ordered Si0.75Ge0.25S2 [P1] | rVV10 | average volume per atom 23.5 Å^3/atom
SrCaPtAl(11-20) slab [R3m], 6.5 Å film | PBEsol | WF 3.10 eV
CrRu3(0001) slab [P63/mmc], 10.6 Å film | r2SCAN+rVV10 (remark: doubtful) | magnetic moment per atom 0.28 Bohr magnetons per atom
Rb2SeBr4 [I4/mmm], sulfur incorporated on the bromine sublattice, 1 in 16 | HSE06 | calculated width of the largest electronic gap close to EF 1.447 eV | calculated occupied-unoccupied gap 1.447 eV | total spin moment per cell 1 Bohr magnetons | highest spin moment of any atom 0.289 Bohr magnetons
MnPt2Cu6(001) slab [C2/m], 11.1 Å film | HSE06 (remark: not the ground state; doubtful: it includes the strain energy of another functional's geometry) | surface energy per unit area 1.48 J/m2
CrPS3Te, manganese incorporated on the chromium sublattice in a sheet, 1 in 6 | PBEsol | total spin moment per cell 17 Bohr magnetons | highest spin moment of any atom 2.654 Bohr magnetons
W2TiVO8 [P2/m], neutral missing oxygen atom (next to 2 V and 1 W), 24-atom cell, from the pure elements | r2SCAN (remark: not the ground state) | E_form 5.98 eV
BaAu2InBi [I-4m2], gallium incorporated on the indium sublattice, 1 in 5 | r2SCAN+SOC | ΔE_sub 0.27 eV
AuCu2Al3 [P4/mmm] | SevenNet-l3i5 (machine-learned potential) | average volume per atom 14.5 Å^3/atom
K2Na2Ag2SbBi [Pm] | BEEF-vdW | ΔEf -0.33 eV/atom
MoN2 [P-6m2], (11-20) surface, 11.5 Å film | r2SCAN | WF 3.25 eV
CaPd2Ag4 [I4/mmm], neutral silver antisite on the palladium site, 28-atom cell | optB86b-vdW | DOS within ~0.4 eV of EF 0.328 states/eV per atom
CuZnTe2(11-20) slab [P3m1], 8.3 Å film | PBEsol | surface energy per unit area 0.40 J/m2
ordered Mg0.2Cd0.2Hg0.6Te(010) slab [Imm2], 6.9 Å film | r2SCAN | average nearest-neighbor distance 2.787 Å | distance between the top and bottom atomic planes of the slab 5.124 Å | shortest interatomic distance 2.735 Å
CaMgAl [P-62m] | SG4 (remark: doubtful: it includes the strain energy of another functional's geometry) | ΔEf -0.14 eV/atom
La3Cu2BiO8 [P4mm], chromium incorporated on the copper sublattice (site 1 of 2), 1 in 4 | PBEsol (remark: doubtful: the average over energy may be far from the value at the Fermi level itself, and can even change the other way) | DOS within ~0.4 eV of EF 0.180 states/eV per atom
MoPt2Ag(110) slab [P4/mmm], 5.9 Å film | WC | calculated band gap Eg 0.00 eV
TlSe-type In0.5Ga0.5Te(100) slab [I4/mcm], 4.1 Å film | LDA (remark: doubtful: it includes the strain energy of another functional's geometry) | surface energy per unit area 0.33 J/m2
scheelite ScVO4, tellurium incorporated on the scandium sublattice, 1 in 10 | PBEsol | total spin moment per cell 1 Bohr magnetons | highest spin moment of any atom 0.117 Bohr magnetons
IrPd3In4 [P4/mmm], neutral missing indium atom (next to 6 In and 8 Pd), 32-atom cell | HSE06 | DOS within ~0.4 eV of EF 0.280 states/eV per atom
TiNbSi [P-62m] | r2SCAN | DOS within ~0.2 eV of EF 0.751 states/eV per atom
Na2PdH6 [Fm-3m] | r2SCAN-L (remark: doubtful: it includes the strain energy of another functional's geometry) | ΔEf -0.23 eV/atom
SrZnOTe [Cmc21], (100) surface, 10.6 Å film | PBEsol | surface energy per unit area 0.53 J/m2
ordered ZnS0.5Se0.5 [Pm], phosphorus incorporated on the sulfur sublattice (site 3 of 3), 1 in 6 | r2SCAN | calculated width of the largest electronic gap close to EF 1.912 eV | calculated occupied-unoccupied gap 0.000 eV